At the HSE06 on r²SCAN geometries level, P63mc 4H-SiC with 2.78% Cd occupancy of the Si sublattice (1.3×10²¹ cm⁻³) (periodic supercell, dopant charge state q = 0, h site next to 4 C, undoped r2SCAN cell parameters, site point group 3m, SOC not included) (remark: not checked against measurements; another form is close in energy, and other methods may prefer it) shows a calculated gap between occupied and unoccupied bands of the doped supercell at the sampled k-points of 0.185 eV.